Relaxed structures from a DFT study of N on O's site next to interstitial H in SiO2 (P3221)

They can include metastable forms and reference structures, such as a clean host or a free molecule. Learned potentials proposed many of the starting structures, and made any amorphous part.

A periodic cell (HNO95Si48, charge -2), relaxed in HSE06:
145
Lattice="-12.2981 4.2602 0 -2.4596 -12.7805 0 7.3788 4.2602 10.8321" pbc="T T T"
Si -8.503 -6.285 0.023
Si -13.453 -6.249 0.007
Si -1.172 -2.016 0.004
Si -3.682 -6.267 0.127
O -4.597 -10.242 0.617
O -11.998 -5.996 0.646
O -4.641 -1.847 0.616
O -7.056 -6.118 0.697
O -2.172 -6.001 0.666
O -9.536 -1.749 0.65
O -12.019 2.508 0.651
O -7.085 2.49 0.668
O -7.089 -2.612 1.081
O -12.001 -2.504 1.148
O -9.563 1.761 1.121
O -4.59 1.837 1.127
O -2.161 -10.986 1.178
O -9.536 -6.719 1.189
O -2.165 -2.52 1.166
O -4.575 -6.871 1.352
Si -3.626 -10.741 1.799
Si -10.998 -6.497 1.811
Si -1.154 -6.501 1.798
Si -8.493 -2.277 1.769
Si -3.637 -2.278 1.781
Si -10.995 2.024 1.805
Si -6.042 1.999 1.796
Si -6.056 -6.548 1.885
O -11.517 -7.88 2.432
O -1.68 -7.878 2.445
O -6.468 0.571 2.392
O -9.078 -3.615 2.454
O -4.111 -3.62 2.529
O -11.507 0.643 2.453
O -1.696 0.669 2.45
O -6.601 -7.894 2.578
O -3.584 -9.61 2.945
O -8.363 -1.148 2.909
O -3.567 -1.103 2.89
O 1.384 -1.103 2.94
O -10.943 -5.373 2.966
O -6.016 -5.372 2.997
O -1.062 -5.39 2.961
O -5.998 3.103 2.967
Si -2.637 -8.484 3.589
Si -9.998 -4.245 3.616
Si -5.078 -4.242 3.649
Si -0.137 -4.244 3.614
Si -7.464 0.029 3.55
Si -2.64 0.007 3.584
Si -9.947 4.257 3.627
Si -7.569 -8.548 3.682
O -8.357 1.228 4.076
O -3.591 1.128 4.242
O -8.524 -7.419 4.313
O -3.55 -7.34 4.259
O -10.935 -3.125 4.286
O -6.013 -3.106 4.302
O -1.087 -3.119 4.25
O 1.418 1.16 4.252
O -1.721 -9.125 4.735
O -9.038 -4.886 4.741
O -1.724 -0.637 4.736
O -8.996 3.63 4.734
O -4.155 -4.864 4.82
O 0.787 -4.895 4.755
O -6.576 -0.591 4.754
O -4.197 3.599 4.85
Si -8.58 -6.263 5.436
Si 1.292 -6.253 5.437
Si -3.624 -6.247 5.44
Si -6.08 -1.955 5.432
Si -1.149 -1.99 5.414
Si -8.57 2.187 5.415
Si -3.665 2.2 5.448
Si 1.317 2.301 5.385
O -2.191 2.433 6.05
O -7.032 2.472 5.961
O 2.767 2.692 5.962
O -7.11 -6.042 6.066
O -2.181 -6.017 6.108
O -9.549 -1.801 6.075
O -4.63 -1.713 6.085
O 0.262 -1.706 6.061
N 2.756 -2.739 6.507
O -2.195 -2.515 6.535
O 0.3 1.807 6.533
O -4.64 -6.759 6.581
O 0.277 -6.729 6.597
O -7.077 -2.424 6.606
O -4.643 1.677 6.612
O -7.136 6.101 6.603
Si -6.094 -6.512 7.222
Si 1.34 -2.327 7.169
Si -3.614 -2.244 7.219
Si -6.131 2.002 7.191
Si -1.147 1.977 7.196
Si 3.667 2.107 7.181
Si -1.174 -6.535 7.262
Si -8.538 -2.22 7.251
O 2.962 0.835 7.734
O 0.571 -3.676 7.75
O -1.679 -7.945 7.85
O -8.987 -3.623 7.902
O -4.16 -3.617 7.86
O -1.643 0.6 7.861
O -6.659 0.669 7.921
O -4.114 4.897 7.895
O -5.977 3.139 8.328
O -1.124 3.114 8.339
O 3.801 3.231 8.338
O -6.022 -5.375 8.363
O 3.792 -5.385 8.425
O 1.29 -1.263 8.403
O -3.499 -1.155 8.402
O -1.137 -5.478 8.478
H 3.674 -1.104 8.455
Si 2.513 -0.275 8.926
Si 2.32 -8.492 9.02
Si -5.063 -4.266 9.024
Si -0.199 -4.261 9.002
Si -2.548 -0.02 9.038
Si -5.067 4.248 9.021
Si -0.123 4.177 9.018
Si -7.591 0.038 9.067
O 1.448 0.946 9.61
O 1.41 -7.331 9.658
O -5.986 -3.154 9.725
O -1.142 -3.17 9.727
O -3.492 1.112 9.69
O -1.025 5.324 9.708
O -5.995 5.384 9.683
O 3.783 -3.179 9.847
O -4.102 -4.938 10.127
O 0.813 -4.83 10.136
O 0.804 3.474 10.114
O -6.591 -0.637 10.157
O -1.62 -0.638 10.2
O -4.136 3.611 10.174
O 5.671 3.616 10.187
O 3.001 -0.642 10.536
Si 1.331 2.051 10.718
Si 1.329 -6.196 10.795
Si -3.6 2.244 10.83
Si -1.136 6.48 10.82

A periodic cell (HNO95Si48), relaxed in HSE06:
145
Lattice="-12.2981 4.2602 0 -2.4596 -12.7805 0 7.3788 4.2602 10.8321" pbc="T T T"
Si -3.63 -6.262 0.014
Si -6.085 -1.999 0
Si -1.174 -1.99 0.028
O -11.975 -6.012 0.613
O -7.081 -6.041 0.634
O -9.545 -1.77 0.647
O -4.662 -10.211 0.659
O -2.173 -6.022 0.654
O -4.633 -1.755 0.651
O -7.105 2.505 0.653
O -12.03 2.555 0.7
N -2.179 -11.242 1.115
O -9.565 1.756 1.127
O -4.646 1.773 1.143
O -9.535 -6.756 1.169
O -4.629 -6.756 1.179
O -12.007 -2.494 1.156
O -7.086 -2.499 1.161
O -2.181 -2.485 1.182
H 0.4 0.535 1.181
Si -3.661 -10.79 1.79
Si -10.997 -6.506 1.794
Si -6.09 -6.528 1.809
Si -1.161 -6.519 1.807
Si -8.539 -2.262 1.807
Si -3.645 -2.265 1.818
Si -10.994 1.999 1.815
Si -6.092 2.004 1.803
O -11.517 -7.884 2.447
O -4.161 -3.657 2.435
O -11.513 0.617 2.443
O -6.602 0.62 2.445
O -1.812 0.643 2.436
O -6.609 -7.905 2.46
O -1.666 -7.899 2.456
O -9.053 -3.641 2.455
O -3.538 -9.662 2.939
O -10.934 -5.389 2.956
O -6.035 -5.405 2.966
O -1.085 -5.397 2.964
O -3.595 -1.173 3.003
O -8.465 -1.142 2.966
O 1.405 -1.142 2.972
O -6.018 3.115 2.97
Si -7.539 -8.531 3.619
Si -2.606 -8.536 3.601
Si -9.991 -4.261 3.61
Si -5.084 -4.276 3.606
Si -0.145 -4.263 3.609
Si -7.523 -0.008 3.611
Si -2.672 -0.009 3.625
Si -9.957 4.259 3.623
O -3.547 -7.403 4.249
O -1.068 -3.111 4.245
O -8.475 -7.396 4.27
O -10.917 -3.119 4.261
O -6.005 -3.134 4.263
O -8.456 1.126 4.266
O -3.611 1.099 4.313
O 1.395 1.113 4.288
O -1.671 -0.611 4.738
O -1.677 -9.163 4.761
O -9.063 -4.893 4.766
O -4.141 -4.905 4.752
O 0.79 -4.882 4.766
O -6.584 -0.632 4.763
O -9.01 3.63 4.764
O -4.149 3.62 4.776
Si -8.543 -6.267 5.419
Si -3.623 -6.281 5.402
Si 1.306 -6.26 5.419
Si -6.072 -2.01 5.416
Si -1.14 -1.98 5.392
Si -8.524 2.245 5.424
Si -3.636 2.249 5.443
Si 1.304 2.251 5.426
O -2.17 -6.037 6.047
O 0.312 -1.731 6.038
O -7.086 -6.023 6.056
O -9.544 -1.758 6.074
O -4.618 -1.772 6.064
O -7.077 2.466 6.089
O -2.166 2.485 6.052
O 2.752 2.507 6.078
O -4.63 -6.778 6.56
O 0.293 -6.752 6.573
O -7.083 -2.496 6.573
O -2.138 -2.472 6.555
O 2.751 -2.497 6.573
O -4.615 1.784 6.636
O 0.294 1.76 6.582
O -7.084 6.029 6.588
Si -6.077 -6.516 7.212
Si -1.164 -6.517 7.211
Si -8.531 -2.252 7.229
Si -3.591 -2.263 7.206
Si 1.297 -2.242 7.21
Si -1.163 2.002 7.22
Si 3.761 2.013 7.234
Si -6.078 2.004 7.267
O -4.057 -3.677 7.821
O 0.754 -3.615 7.848
O -1.671 -7.898 7.865
O 3.252 -7.891 7.88
O -6.572 0.626 7.935
O -1.68 0.626 7.873
O 3.25 0.633 7.884
O -4.147 4.899 7.878
O -5.982 -5.382 8.355
O -1.105 -5.388 8.36
O 3.843 -5.392 8.385
O -3.531 -1.154 8.376
O 1.375 -1.128 8.372
O -6.026 3.147 8.403
O -1.093 3.13 8.37
O 3.835 3.136 8.389
Si 2.311 -8.506 9.036
Si -5.022 -4.25 8.977
Si -0.175 -4.246 9.006
Si -2.61 -0.007 9.028
Si 2.308 0.004 9.032
Si -5.067 4.27 9.042
Si -0.151 4.262 9.018
Si -7.535 -0.002 9.067
O -5.914 -3.053 9.563
O 1.381 -7.363 9.677
O -1.113 -3.114 9.66
O 3.815 -3.12 9.686
O -3.552 1.127 9.676
O 1.37 1.141 9.675
O -5.985 5.406 9.715
O -1.083 5.408 9.657
O -4.141 -4.876 10.176
O 0.755 -4.868 10.165
O -1.675 -0.619 10.191
O 3.231 -0.624 10.196
O -4.122 3.633 10.181
O 0.772 3.637 10.183
O 5.694 3.642 10.198
O -6.645 -0.628 10.259
Si 1.284 -6.235 10.827
Si -6.058 -2.026 10.807
Si -1.163 -2.004 10.83
Si -3.618 2.25 10.831
Si -1.166 6.522 10.817

A periodic cell (HNO95Si48), relaxed in HSE06:
145
Lattice="-12.2981 4.2602 0 -2.4596 -12.7805 0 7.3788 4.2602 10.8321" pbc="T T T"
Si -13.464 -6.271 0.013
Si -3.587 -6.252 0.022
Si -10.995 -2.019 0.005
Si -1.159 -2.005 0.009
O -4.625 -10.27 0.64
O -7.077 -6.021 0.643
O -9.532 -1.773 0.628
O -4.618 -1.781 0.611
O -12.001 2.498 0.647
O -7.093 2.5 0.641
O -12.01 -6.039 0.661
O -2.135 -6.037 0.674
O -9.538 -6.747 1.149
O -9.545 1.74 1.144
O -4.629 1.793 1.144
O -2.175 -11.021 1.172
O -4.614 -6.744 1.165
O -11.979 -2.509 1.185
O -7.076 -2.504 1.156
O -2.163 -2.488 1.176
Si -3.632 -10.771 1.807
Si -10.985 -6.513 1.811
Si -6.072 -6.51 1.804
Si -1.133 -6.527 1.835
Si -8.53 -2.255 1.796
Si -3.63 -2.253 1.793
Si -10.991 2.001 1.801
Si -6.08 2.018 1.799
O -11.475 -7.892 2.479
O -6.587 -7.889 2.453
O -1.657 -7.903 2.482
O -9.048 -3.628 2.456
O -4.14 -3.624 2.46
O 0.781 -3.627 2.46
O -6.585 0.637 2.451
O -1.703 0.638 2.457
O -8.459 -1.125 2.942
O -3.603 -1.105 2.924
O 1.4 -1.126 2.942
O -3.554 -9.648 2.961
O -10.917 -5.385 2.961
O -6.009 -5.388 2.961
O -1.065 -5.404 2.987
O -6.01 3.142 2.953
Si -7.534 -8.504 3.605
Si -2.618 -8.52 3.62
Si -5.075 -4.253 3.614
Si -9.984 -4.247 3.613
Si -0.142 -4.25 3.626
Si -7.525 0.007 3.6
Si -2.667 0.016 3.592
Si -9.963 4.253 3.615
O -8.471 -7.362 4.24
O -8.465 1.14 4.248
O -3.594 1.166 4.232
O -3.553 -7.382 4.264
O -10.92 -3.109 4.259
O -6.014 -3.122 4.265
O -1.083 -3.125 4.277
O 1.389 1.126 4.265
O -1.7 -9.156 4.786
O -9.059 -4.871 4.777
O -4.146 -4.883 4.771
O 0.803 -4.867 4.778
O -6.604 -0.622 4.764
O -1.776 -0.632 4.762
O -9.062 3.622 4.794
O -4.158 3.657 4.778
Si -8.546 -6.257 5.412
Si -3.63 -6.26 5.421
Si 1.304 -6.252 5.421
Si -6.089 -1.998 5.419
Si -1.194 -1.988 5.42
Si -8.535 2.237 5.428
Si -3.638 2.27 5.406
Si 1.294 2.251 5.417
H 0.416 -0.55 6.039
O -2.171 2.495 6.032
O -7.096 -6.029 6.068
O -2.176 -6.023 6.066
O -9.546 -1.758 6.077
O -4.641 -1.75 6.07
N 0.289 -1.554 6.102
O -7.073 2.484 6.057
O 2.731 2.497 6.089
O 0.27 1.703 6.546
O -4.637 -6.756 6.58
O 0.288 -6.751 6.569
O -2.204 -2.551 6.552
O -7.091 -2.491 6.582
O 2.787 -2.538 6.601
O -4.618 1.77 6.585
O -7.099 6.018 6.56
Si -6.091 -6.524 7.228
Si -1.164 -6.518 7.218
Si -3.637 -2.274 7.218
Si 1.328 -2.254 7.241
Si -8.539 -2.249 7.235
Si -6.076 1.999 7.226
Si -1.18 1.997 7.2
Si 3.758 1.998 7.23
O 0.737 -3.646 7.801
O -1.67 -7.905 7.857
O 3.246 -7.891 7.881
O -4.174 -3.645 7.866
O -6.584 0.619 7.879
O -1.707 0.63 7.857
O 3.249 0.616 7.878
O -4.142 4.876 7.877
O -1.083 3.124 8.345
O -6.029 -5.408 8.39
O -1.098 -5.409 8.386
O 3.833 -5.388 8.392
O -3.541 -1.16 8.382
O -6.016 3.122 8.382
O 3.842 3.119 8.384
O 1.483 -1.223 8.478
Si 2.313 -8.522 9.034
Si -5.092 -4.269 9.032
Si -0.153 -4.259 8.999
Si -7.522 0.005 9.039
Si -2.618 -0.012 9.024
Si -5.075 4.252 9.035
Si -0.147 4.252 9.01
Si 2.36 -0.018 9.067
O 1.373 -7.388 9.678
O -6.021 -3.134 9.691
O -1.076 -3.124 9.668
O 3.857 -3.105 9.689
O -3.558 1.115 9.684
O 1.377 1.103 9.674
O -6.007 5.389 9.688
O -1.078 5.388 9.663
O 0.806 -4.874 10.142
O -4.148 -4.896 10.18
O -6.594 -0.63 10.197
O -1.662 -0.623 10.169
O 3.319 -0.583 10.233
O -4.144 3.617 10.189
O 0.778 3.61 10.162
O 5.704 3.632 10.191
Si 1.303 -6.248 10.816
Si -1.148 -2.001 10.822
Si 1.3 2.237 10.817
Si -1.162 6.507 10.822

A periodic cell (HNO95Si48, charge -1, net moment 1 μB), relaxed in HSE06:
145
Lattice="-12.2981 4.2602 0 -2.4596 -12.7805 0 7.3788 4.2602 10.8321" pbc="T T T"
Si -13.448 -6.258 0
Si -8.533 -6.268 0.023
Si -3.63 -6.276 0.036
Si -10.992 -2.008 0.005
Si -1.151 -2.001 0.003
O -4.616 -10.261 0.644
O -11.995 -6.01 0.646
O -4.635 -1.784 0.636
O -7.082 2.477 0.647
O -7.077 -6.045 0.668
O -2.164 -6.006 0.654
O -9.543 -1.761 0.657
O -12.01 2.514 0.674
O -2.17 -2.511 1.144
O -9.554 1.759 1.135
O -4.608 1.764 1.128
O -2.163 -10.998 1.163
O -9.536 -6.723 1.201
O -4.61 -6.732 1.24
O -12.003 -2.495 1.164
O -7.091 -2.521 1.164
Si -3.618 -10.76 1.806
Si -11.004 -6.505 1.817
Si -6.079 -6.509 1.847
Si -1.158 -6.505 1.808
Si -8.536 -2.257 1.816
Si -3.622 -2.262 1.792
Si -10.988 2.009 1.819
Si -6.057 1.984 1.79
O -11.526 -7.889 2.434
O -6.533 0.581 2.416
O -6.586 -7.884 2.508
O -1.672 -7.885 2.457
O -9.074 -3.624 2.476
O -4.135 -3.635 2.457
O -11.509 0.625 2.455
O -1.685 0.649 2.46
O -3.54 -1.132 2.938
O -5.982 3.111 2.937
O -3.549 -9.637 2.961
O -10.95 -5.386 2.978
O -6.031 -5.37 2.991
O -1.081 -5.388 2.967
O -8.443 -1.13 2.959
O 1.401 -1.139 2.976
Si -7.536 -8.542 3.635
Si -2.604 -8.512 3.612
Si -10.004 -4.261 3.63
Si -0.142 -4.252 3.618
Si -5.07 -4.243 3.62
Si -7.51 0.029 3.584
Si -2.616 0.002 3.61
Si -9.947 4.249 3.63
O -8.418 1.214 4.134
O -8.483 -7.411 4.28
O -3.528 -7.371 4.27
O -10.941 -3.135 4.292
O -5.988 -3.095 4.268
O -1.08 -3.118 4.261
O -3.57 1.118 4.268
O 1.4 1.131 4.263
O -8.975 3.66 4.749
O -1.676 -9.152 4.761
O -9.064 -4.905 4.77
O -4.129 -4.873 4.769
O 0.783 -4.895 4.767
O -6.6 -0.599 4.765
O -1.684 -0.628 4.76
O -4.152 3.609 4.795
Si -8.558 -6.284 5.429
Si 1.296 -6.259 5.437
Si -3.609 -6.248 5.422
Si -6.076 -1.967 5.419
Si -1.141 -1.995 5.425
Si -8.518 2.233 5.42
Si -3.642 2.225 5.443
Si 1.309 2.252 5.413
O -6.966 2.467 5.912
O -2.167 2.468 6.048
O -7.1 -6.039 6.069
O -2.164 -6.007 6.085
O -9.543 -1.786 6.069
O -4.627 -1.724 6.074
O 0.288 -1.738 6.073
O 2.753 2.528 6.066
O -4.625 -6.741 6.57
O 0.289 -6.737 6.603
N 2.842 -2.603 6.62
O -7.075 -2.479 6.574
O -2.18 -2.5 6.558
O -4.61 1.736 6.628
O 0.296 1.763 6.568
O -7.102 6.023 6.596
Si -6.077 -6.512 7.22
Si -1.167 -6.517 7.248
Si -8.528 -2.251 7.227
Si 1.351 -2.295 7.196
Si -3.618 -2.246 7.218
Si -6.113 2.017 7.196
Si -1.16 1.986 7.21
Si 3.739 2.016 7.237
O 0.661 -3.634 7.838
O -1.683 -7.916 7.858
O -9.018 -3.646 7.869
O -4.151 -3.625 7.856
H 3.797 -1.729 7.863
O -6.607 0.649 7.894
O -1.672 0.613 7.871
O 3.183 0.675 7.896
O -4.095 4.888 7.883
O -5.984 3.153 8.342
O -6.009 -5.387 8.372
O -1.122 -5.435 8.44
O 3.839 -5.415 8.4
O 1.305 -1.173 8.401
O -3.529 -1.149 8.397
O -1.1 3.113 8.363
O 3.836 3.153 8.378
Si 2.33 -8.509 9.023
Si -5.061 -4.262 9.023
Si -0.185 -4.257 9.032
Si 2.291 -0.072 9.014
Si -7.541 0.007 9.034
Si -2.593 -0.01 9.037
Si -0.149 4.232 9.018
Si -5.052 4.26 9.018
O 1.408 -7.354 9.654
O -1.133 -3.155 9.729
O -5.994 -3.146 9.702
O -3.527 1.124 9.691
O 1.354 1.071 9.694
O -5.971 5.41 9.672
O -1.076 5.37 9.676
O 3.805 -3.22 9.809
O -4.111 -4.904 10.155
O 0.787 -4.863 10.175
O -6.563 -0.635 10.155
O -1.657 -0.629 10.195
O 3.212 -0.649 10.218
O -4.133 3.625 10.183
O 0.78 3.587 10.163
O 5.704 3.638 10.192
Si 1.316 -6.238 10.813
Si 1.293 2.207 10.821
Si -1.151 6.501 10.822

A periodic cell (HNO95Si48, charge -2), relaxed in HSE06:
145
Lattice="-12.2981 4.2602 0 -2.4596 -12.7805 0 7.3788 4.2602 10.8321" pbc="T T T"
Si -6.151 -10.491 0.038
Si -3.587 -6.295 0.019
Si -11.024 -2.046 0.016
Si -6.087 -1.984 0.023
Si -1.124 -1.987 0.081
O -11.928 -6.135 0.587
O -7.03 -6.012 0.561
O -2.167 -6.003 0.716
O -9.574 -1.79 0.671
O -4.641 -1.726 0.674
O -7.202 2.57 0.712
O -12.021 2.489 0.817
N -2.329 -10.843 0.914
O -4.901 -10.096 0.914
O -4.807 1.646 1.007
O -9.61 1.624 1.067
O -4.617 -6.784 1.16
O -9.462 -6.711 1.169
O -12.026 -2.536 1.178
O -2.197 -2.505 1.167
O -7.099 -2.44 1.19
Si -3.654 -10.727 1.776
Si -10.964 -6.578 1.794
Si -6.084 -6.526 1.761
Si -8.56 -2.247 1.837
Si -3.636 -2.249 1.822
Si -6.162 1.98 1.786
Si -1.178 -6.587 1.851
Si -10.986 1.845 1.887
O -11.566 0.389 2.324
H 1.255 0.369 2.268
O -1.719 -7.972 2.444
O -6.669 -7.874 2.398
O -4.158 -3.65 2.425
O -6.686 0.6 2.422
O -1.781 0.634 2.384
O -9.018 -3.645 2.474
O -11.256 -7.935 2.564
O -10.939 -5.364 2.892
O -6.022 -5.408 2.926
O -3.569 -1.168 3.011
O -8.518 -1.141 3.011
O -5.947 3.048 2.968
O -3.589 -9.749 3.105
O -1.096 -5.528 3.071
O 1.571 -1.621 3.237
Si -10.155 4.255 3.393
Si -2.614 -8.608 3.635
Si -7.523 -8.546 3.586
Si -0.128 -4.352 3.597
Si -9.986 -4.296 3.592
Si -5.075 -4.288 3.585
Si -7.558 0 3.636
Si -2.604 0.001 3.586
O -5.997 -3.154 4.25
O -1.016 -3.157 4.209
O -8.466 -7.456 4.293
O -3.533 -7.425 4.257
O -10.869 -3.139 4.285
O -8.432 1.135 4.325
O -3.545 1.087 4.321
O 1.38 1.073 4.427
O -9.057 -4.949 4.74
O -4.137 -4.925 4.728
O -6.56 -0.651 4.726
O -1.626 -0.647 4.699
O -4.051 3.647 4.694
O -9.117 3.704 4.692
O -1.636 -9.143 4.802
O 0.833 -4.905 4.773
Si -8.545 -6.311 5.418
Si -3.612 -6.297 5.39
Si 1.343 -6.279 5.437
Si -6.056 -2.02 5.395
Si -1.112 -2.02 5.352
Si -3.594 2.277 5.399
Si -8.577 2.386 5.352
Si 1.334 2.25 5.466
O -7.08 -6.058 6.04
O -2.162 -6.036 6.035
O -7.102 2.659 5.998
O -9.528 -1.766 6.13
O -4.61 -1.794 6.057
O 0.294 -1.763 6.073
O -2.151 2.518 6.069
O 2.771 2.577 6.142
O -7.067 -2.514 6.541
O -2.145 -2.531 6.482
O -4.618 -6.77 6.56
O 0.305 -6.762 6.572
O 2.787 -2.424 6.576
O -4.646 1.883 6.555
O -7.07 6.033 6.616
O 0.327 1.848 6.678
Si -6.068 -6.51 7.211
Si -1.154 -6.51 7.195
Si -3.569 -2.296 7.185
Si 1.332 -2.225 7.209
Si -1.154 2.047 7.241
Si -6.126 2.122 7.15
Si -8.479 -2.252 7.261
Si 3.78 2.049 7.27
O -6.67 0.731 7.73
O -4.029 -3.699 7.826
O -1.656 -7.884 7.866
O -8.974 -3.641 7.902
O 0.826 -3.607 7.879
O -1.681 0.667 7.874
O 3.259 0.68 7.938
O -4.114 4.907 7.9
O -5.993 -5.356 8.324
O -1.095 -5.351 8.312
O -3.469 -1.166 8.329
O 3.949 -5.395 8.406
O 1.376 -1.101 8.371
O -6.04 3.196 8.36
O -1.131 3.177 8.396
O 3.896 3.164 8.434
Si -5.049 -4.218 8.979
Si -0.167 -4.225 8.991
Si -7.391 0.029 8.994
Si -2.599 -0.003 9.015
Si -5.063 4.275 9.044
Si -0.146 4.287 9.016
Si 2.393 -8.491 9.08
Si 2.322 0.002 9.055
O -5.917 -3.001 9.495
O -1.106 -3.075 9.615
O -1.043 5.456 9.638
O 1.5 -7.311 9.698
O 3.932 -3.163 9.72
O -3.554 1.103 9.685
O 1.381 1.113 9.745
O -5.941 5.423 9.741
O -6.255 -0.503 9.979
O -4.211 -4.881 10.188
O 0.684 -4.877 10.181
O 3.259 -0.669 10.183
O -1.64 -0.59 10.167
O -4.148 3.583 10.172
O 0.778 3.633 10.163
O 5.757 3.638 10.234
Si -1.138 -1.979 10.804
Si -6.056 -1.95 10.765
Si -1.228 6.529 10.83
